transition-state theory on ωB97M-V//r2SCAN+rVV10 gives the reaction [C6H5O]* + Ru(tmm)(CO)3 → [C6H5O]Ru(tmm)(CO)2* + CO (Ru(tmm)(CO)3 = tricarbonyl(trimethylenemethane)ruthenium) at a full inhibitor layer of phenol (bound by phenol + OH* → C6H5O* + H2O; 4.1 per nm²), less one molecule per cell, on amorphous SiO2 with 4.1 OH per nm² (1.45 nm² cell, gas at 10 Pa) (remark: not checked against measurements; from a constrained structure, not a true saddle; one patch of a glass that a learned potential made; the slab has a lower form; with estimated vibrations) a log10 of the net rate per site in s⁻¹ at 150 °C, for this reaction in the absence of competing ones of -20.6, a log10 of the net rate per site in s⁻¹ at 250 °C, for this reaction in the absence of competing ones of -17.0 and a log10 of the net rate per site in s⁻¹ at 350 °C, for this reaction in the absence of competing ones of -14.5. transition-state theory on rev-vdW-DF2//r2SCAN+rVV10 predicts that tetrakis(dimethylamido)hafnium adsorbed on a full inhibitor layer of butylphosphonic acid (bound by BuPO3H2 → PC4H10O3* + H*; 2.8 per nm²) on wurtzite CoO(0001) with 5.7 bridging OH per nm² (a model of cobalt's native oxide) (1.40 nm² cell, gas at 10 Pa) (remark: not checked against measurements; this method nearly closes the oxide's gap; with estimated vibrations) has a log10(equilibrium coverage) of the molecularly adsorbed species at 250 °C, as a fraction of sites and with reactions neglected of -7.8. optB88-vdW//r2SCAN+rVV10 predicts that HfCl4 adsorbed on a full inhibitor layer of (tert-butyl)(dimethylamino)dimethylsilane (bound by SiMe2(tBu)(NMe2) → SiC8H20N* + ½ H2; 2.0 per nm²) on bare W(110) (1.48 nm² cell) (remark: not checked against measurements; it binds more strongly between the inhibitors) has a molecular adsorption energy, E(surface + molecule) − E(surface) − E(molecule) of -0.65 eV. HSE06-D3(BJ)//r2SCAN+rVV10 predicts that the reaction MoH(C5H5)2* + H2 → MoH2(C5H5)* + CpH on Cu2O(100) with 5.6 bridging OH per nm² (a model of copper's native oxide), carrying the product of MoCp2H2 → MoH(C5H5)2* + H* (1.43 nm² cell) (remark: not checked against measurements) has an activation barrier from the adsorbed state of 2.10 eV, a transition-state level, with the zero of energy at the separated reactants of 1.98 eV, a reaction energy from the separated reactants to the adsorbed products of 0.55 eV, an E(separated products) − E(separated reactants) of 1.50 eV and an energy required to desorb the gaseous product of 0.96 eV.